compound & symmetry & theory & wavelength (dip in reflectance) [nm] & reflectance (dip in reflectance) [%] \\
\hline
SrZnSi & P63/mmc & r2SCAN & 410 & 32 \\
UAl2 & Fd-3m & r2SCAN & 440 & 57 \\
Sc4Ir2Zn & R-3m & r2SCAN & 450 & 38 \\
Y2Cu3AgAl4 & P-4m2 & r2SCAN & 520 & 39 \\
Y2RhIrSi2 & Pmc21 & r2SCAN & 610 & 41 \\
NbCoZn2 & F-43m & r2SCAN & 620 & 56 \\
NiAuBi2 & P-3m1 & r2SCAN & 610 & 63 \\
Mn4Co3Pt & Pmmm & r2SCAN & 670 & 43 \\
Ti5Pt2C3 & R-3m & r2SCAN & 430 & 44 \\
LaMg2Ge2 & I4/mmm & r2SCAN & 420 & 47 \\
YTaFe & P4/nmm & r2SCAN & 610 & 48 \\
YScPt2Ga2 & P-3m1 & r2SCAN & 480 & 38 \\
BaAu2SnBi & I-4m2 & r2SCAN+rVV10 & 420 & 40 \\
MgZr2N3 & Pnma & r2SCAN & 530 & 7 \\
Ca2Ni4InAs3 & P-4m2 & r2SCAN & 420 & 31 \\
Y6MgRu5 & Immm & r2SCAN & 450 & 39 \\
SrPd3AgIn & P-6m2 & r2SCAN & 730 & 55 \\
ZrCuZn5 & P4/mmm & r2SCAN & 640 & 41 \\
MnAgZn & P4/nmm & r2SCAN & 510 & 47 \\
La8AsP3S4 & R-3m & r2SCAN+rVV10 & 750 & 2 \\
ScZr2Ru3 & P4/mmm & r2SCAN & 480 & 46 \\
TiV5C6 & C2/m & r2SCAN & 680 & 45 \\
YPt2ZnGa & I-4m2 & r2SCAN & 490 & 40 \\
Ca5AuGa2 & I4/mcm & r2SCAN & 630 & 57 \\
HfTiCSe & P-6m2 & r2SCAN & 430 & 29 \\
Zr2Pd2Au & Cmcm & r2SCAN & 420 & 40 \\
SrMg6Ag2 & P4/mmm & r2SCAN & 690 & 79 \\
NiCu2Al6 & Immm & r2SCAN & 560 & 24 \\
MnAuZn2 & I4/mmm & r2SCAN & 400 & 40 \\
Ba2Au3Zn & Fmmm & r2SCAN & 690 & 47 \\
Na4CdTl3 & P-4m2 & r2SCAN & 440 & 66 \\
Ti2RhGa & Cmmm & r2SCAN & 420 & 48 \\